GaP, pair made of Cd substituting for Ga and a H interstitial defect, charge -1, spin 1/2, about C3v symmetry, nucleus: Ga with 4 P at 2.36 to 2.37 Å, 2.97 Å from the atom with the most spin, mean of 3 alike; r2SCAN on HSE06 geometries (remark: this charge is never the stable one; the isotropic part lacks core polarization; in a test radical the isotropic part was over 25% off the all-electron value); ⁶⁹Ga isotropic hyperfine coupling: 35.8 MHz; ⁶⁹Ga anisotropic hyperfine parameter b (A∥ = a + 2b): 0.32 MHz
amorphous ternary oxide containing indium and zinc in a mole ratio of 2 to 1, O atom (bonded to 1 In and 2 Zn; to 2 In and 2 Zn without the defect; 2.59 Å from the defect) at an O vacancy (charge +2; the missing O was bonded to 3 In and 1 Zn; nearest metals In at 2.3 Å, Zn at 2.4 Å, In at 2.7 Å, In at 2.8 Å and In at 3.0 Å); LAK on r2SCAN geometries (remark: such values missed their lab check; a learned potential made the glass; includes a lasting rearrangement of the glass); C_Q (e²qQ/h) of ¹⁷O: 3.35 MHz
tetragonal rutile SnO2, Pt substituting for Sn, charge +1, spin 1/2, about D2h symmetry, nucleus: Pt with 6 O at 1.94 to 2.00 Å, part of the defect and with the most spin; hybrid DFT (HSE06) (remark: transition-metal guests' couplings missed their lab check; much of the isotropic part may be the PAW potential's error; the orbital term is left out, and may be large); smallest-magnitude principal value of the ¹⁹⁵Pt hyperfine tensor: -359 MHz; intermediate-magnitude principal value of the ¹⁹⁵Pt hyperfine tensor: -361 MHz; ¹⁹⁵Pt principal hyperfine coupling constant (largest in magnitude): -967 MHz; ¹⁹⁵Pt isotropic hyperfine constant from core spin polarization: -955 MHz
trimethylsilylated α-cristobalite SiO2(101) (2.4 OSiMe3/nm², 2.4 OH/nm²), C atom (in a molecule with no bond to the surface; bonded to 2 O and C) of intact adsorbed tBuCOOH, coverage 0.61 × 10¹⁴ cm⁻²; r2SCAN ΔSCF on r2SCAN+rVV10 geometries (remark: its lab check passed, but had no case like this; one of several forms of this termination; at best metastable, as a reacted form is lower); C 1s core ionization energy (relative to the vacuum level of the surface with no adsorbate, calibrated using one experimental peak): 293.71 eV
NH3-facilitated splitting of the Si–N linkage of Si(NH2)(OH)2-NHSiH3 (a molecular model of silicon nitride) by water in aqueous media, 3 additional explicit H₂O, etchant at 1 mol L⁻¹, associative reaction path; LC-ωPBE-D3(BJ)/SMD//B3LYP-D4 (remark: this method missed its lab check; the change with temperature is unreliable; ωB97M-V's Si-N barriers are far below those from measured etch rates); log10(k_Eyring/s⁻¹) per bond at 80 °C with 1 mol/L etchant: 4.2
CHCHCC* dissociation to CCHCC* + H* on the RuAl(110) surface exposing both Al and Ru; RPBE//rev-vdW-DF2; forward activation barrier from the adsorbed reactant: 0.85 eV
wurtzite GaN (P63mc), interstitial Fe, charge +3, 5 unpaired electrons, no free-carrier scattering, 1e20 defects/cm³, averaged over directions; HSE06 (partly with r2SCAN force constants) + T-matrix and Boltzmann transport (remark: the same calculation in r2SCAN missed its lab check on dopants that give free carriers; the defect's scattering is probably a little low; leaves out scattering by the defect's spin or reorientation); phonon thermal conductivity at room temperature with mean free paths limited to 20 nm by boundary scattering: 13.5 W/(m K); phonon thermal conductivity at room temperature with mean free paths limited to 100 nm by boundary scattering: 25.5 W/(m K); phonon thermal conductivity at room temperature with mean free paths limited to 1000 nm by boundary scattering: 46.4 W/(m K)
Mo2C (Pbcn), Nb diffusing by the vacancy mechanism, substituting for Mo, with an Mo vacancy partner, cell setting a < c < b; PBEsol on r2SCAN geometries (remark: the same calculation in r2SCAN missed its lab check); diffusion activation energy at constant vacancy concentration: 2.71 eV
bare Rh(111), band of the up-and-down vibration of H bonded to three Rh (one mode per cell) at the reacting site before the step NMe2* + H* → HNMe2 (earlier: HNMe2 dissociates at a bond to H), 1.0 nm² cell; DFT-PBEsol (remark: such values missed their lab check in r2SCAN+rVV10); band position (harmonic approximation): 1132 1/cm
the second transition state in the aqueous cleavage of the Si-C bond of Si(OH)2F-CH3 (a cluster model of a low-k organosilicate) by OH⁻ with N(CH3)4⁺, 3 further explicit waters, etchant at 1 mol/L, its parts already together, associative path; at this point: Si-C breaks and H transfer; B3LYP-D4/C-PCM; length of the Si–C bond to the leaving group: 2.564 Å; abs(ν_imag): 1124 1/cm
transition state 2 for aqueous-phase rupture of the Nb–O bond by HF plus H3O⁺ in a NbO(OH)2-ONbO(OH)2 cluster representing Nb2O5, 3 further explicit waters, etchant at 1 mol/L, its parts already together, a path on which the metal first binds the new group; at this point: Nb-O breaks; ωB97M-V/SMD//B3LYP-D4; leaving O atom charge (IAO): -0.63 e
adsorbate-free Nb(110) surface, ordered monolayer of the thiol C12H26S (R-SH → RS* + ½ H2, R = dodecyl), 1-molecule cell, 4.34 molecules/nm²; r2SCAN+rVV10 on rev-vdW-DF2 geometries (remark: not checked against measurements); energy change per molecule on reaction of the gas with the uncoated surface (negative if energy is released): -3.93 eV; substrate workfunction (WF) before SAM deposition: 4.67 eV
melt-quenched amorphous InGaZnO4 (quench rate 3 K/ps), In atom (bonded to 6 O; 3.48 Å from the defect) at an O vacancy with one H 3.6 Å away (charge -1; as H on metal; the missing O was bonded to 2 In and 1 Zn; the metals nearest to the vacant site are Zn at 1.4 Å, Ga at 1.5 Å, In at 2.4 Å, Zn at 2.9 Å and Zn at 3.5 Å); DFT (r2SCAN) (remark: not checked against measurements; a learned potential made the glass; metals trap two of the electrons, and in HSE06 such forms are almost never as stable as charge +1; without the cell's charged background, about 0.2 eV higher per unit of positive charge; with the core hole its sign may differ); initial-state In 1s core-level shift (CLS) from the mean In binding energy in the defect-free film: -0.20 eV; initial-state In 1s core-level shift (CLS) from the same atom's binding energy in the pristine structure: -0.08 eV
decomposition of adsorbed MoOCl to adsorbed MoO and adsorbed Cl on silicon-terminated Mo3Si(110) with 14.8 preadsorbed silicon atoms per square nanometer, periodic surface cell of 1.35 square nanometres; harmonic transition-state theory on RPBE//rev-vdW-DF2 (remark: the surface itself rearranges; an adsorbed state may be short-lived; the layer rearranges into a higher form than its reference, and a lower one may exist; the layer has a lower arrangement that the search missed); common logarithm of the rate constant of the back reaction in s⁻¹ per site, at 300 °C and unit coverages: 9.6
amorphous ternary oxide containing indium and zinc in a mole ratio of 5 to 1, O atom (bonded to 3 In; to 4 In without the defect; 3.39 Å from the defect) at an O vacancy (charge +2; the missing O was bonded to 3 In and 1 Zn; nearest metals Zn at 1.3 Å, In at 2.3 Å, In at 2.4 Å, In at 2.9 Å and Zn at 3.2 Å); DFT (r2SCAN) (remark: not checked against measurements; a learned potential made the glass; includes a lasting rearrangement of the glass; without the cell's charged background, about 0.2 eV higher per unit of positive charge; with the core hole its sign may differ); initial-state O 1s core-level shift (CLS) from the mean O binding energy in the defect-free film: -0.24 eV; initial-state O 1s core-level shift (CLS) from the same atom's binding energy in the pristine structure: -0.17 eV
hydroxylated m-ZrO2(-111) at a bridging OH coverage of 4.5 nm⁻², N atom (in C6H18N3Ti; bonded to 2 C and Ti, and to Zr of the surface; one of 2 alike) of the adsorbed product of the step O-H* + Ti(NMe2)4 → O-Ti(NMe2)3* + HNMe2, coverage 0.75 × 10¹⁴ cm⁻²; HSE06 ΔSCF on r2SCAN+rVV10 geometries (remark: its lab check passed, but had no case like this; the product may have lower forms); N 1s core ionization energy (relative to the vacuum level of the surface with no adsorbate, calibrated using one experimental peak): 402.64 eV
Al3Ni2 (P-3m1), freestanding 0.8-nm-thick (11-20)-oriented thin film, conduction along [1-100] at 300 K, 4 atomic planes thick; DFT (r2SCAN) (remark: not checked against measurements); width-normalised ballistic conductance for a chemical potential shift of -0.2 eV: 7.21 G₀/nm; width-normalised ballistic conductance for a chemical potential shift of -0.1 eV: 6.72 G₀/nm; width-normalised ballistic conductance for a chemical potential shift of +0.1 eV: 7.53 G₀/nm; width-normalised ballistic conductance for a chemical potential shift of +0.2 eV: 7.46 G₀/nm
fluorinated monoclinic HfO2(-111) surface at a F coverage of 18.3 nm⁻², reaction Hf(OH)2* + 2 F* → Hf vacancy + HfF2(OH)2(g) at a top Hf atom (originally bonded to 6 F; already out on the surface, 6.3 Å from its lattice site), rebuilt surface, 1.31 nm² simulation cell; HSE06-D3(BJ)//r2SCAN+rVV10 (remark: not checked against measurements; the surface has many rebuilt forms, and lower ones may exist; the surface is metastable, as it has a lower form); desorption energy (E_des) of the etch product: 2.96 eV
TS of the protolysis NbHF4(g) + H2(g) → NbH2F3(g) + HF(g), reaction path with 2S+1 = 1; ωB97X-D3(BJ); breaking niobium–fluorine bond distance: 2.18 Å; Mayer bond order of the breaking Nb–F bond: 0.41; H···H distance (breaking bond): 1.05 Å; H-H Mayer bond order (breaking bond): 0.33; forming Nb–H bond length: 1.89 Å; Nb–H Mayer bond order (forming bond): 0.63
amorphous ternary oxide containing indium and gallium in a mole ratio of 1 to 2, O atom (bonded to 1 In and 2 Ga; 2.75 Å from the defect) at an O vacancy (charge 0; the missing O was bonded to 1 In and 2 Ga; nearest metals Ga at 1.5 Å, In at 1.5 Å, Ga at 2.5 Å, Ga at 3.3 Å and In at 3.4 Å); LAK on r2SCAN geometries (remark: such values missed their lab check; a learned potential made the glass); C_Q (e²qQ/h) of ¹⁷O: 4.64 MHz
clean La2O3(0001) (hexagonal polymorph), etch step SOCl2(g) → Cl (on 2 La) + SOCl (on 1 La and 1 O), with the surface's La-O formed (SOCl2 breaking its S-Cl bond), lateral cell size: 1.20 nm²; r2SCAN+rVV10 (remark: the saddle covers only a later part of the step); zero-point energy difference, transition state minus isolated reactants: 0.03 eV
adsorbate-free Ta(110) surface, ordered monolayer of the thiol C12H23F3S (R-SH → RS* + ½ H2, R = 12,12,12-trifluorododecyl); BEEF-vdW on rev-vdW-DF2 geometries (remark: not checked against measurements; a small difference, which magnifies errors); ΔE_rxn per additional molecule for a coverage change from 3.26 to 3.72 nm⁻² (exothermic if negative): -2.2 eV; ΔE_rxn per additional molecule for a coverage change from 3.72 to 4.35 nm⁻² (exothermic if negative): -2.9 eV
aqueous oxidation of the Si-Si bond of SiH(OH)-SiH2 in the ring SiH(OH)(SiH2)5 (a cluster model of amorphous silicon) by H2O2, stepwise oxidative pathway, 1 M etchant, 3 added explicit waters; B3LYP-D4/C-PCM (remark: this method missed its lab check); Gibbs free energy increase at 25 °C between the two points that define the ωB97M-V barrier: 96.5 kJ mol⁻¹
Ge(100) (2×1) surface with two H per dimer, one on each dimer atom, reaction Ge-H* + ZrCl4 → Ge-Cl* + ZrHCl3 (ligand's swap with surface hydrogen), 1.28 nm² simulation cell; transition-state theory on rev-vdW-DF2//r2SCAN+rVV10 (remark: not checked against measurements; the products lie above the transition state); log10 of the rate in s⁻¹ per unoccupied site for gas-phase reactant at 1 Torr crossing the barrier at 100 °C: -8.0; log10 of the rate in s⁻¹ per unoccupied site for gas-phase reactant at 1 Torr crossing the barrier at 200 °C: -6.1; log10 of the rate in s⁻¹ per unoccupied site for gas-phase reactant at 1 Torr crossing the barrier at 300 °C: -4.9; log10 of the rate in s⁻¹ per unoccupied site for gas-phase reactant at 1 Torr crossing the barrier at 400 °C: -3.9; log10(k/s⁻¹) from the adsorbed state at 100 °C: -2.3; log10(k/s⁻¹) from the adsorbed state at 200 °C: 0.8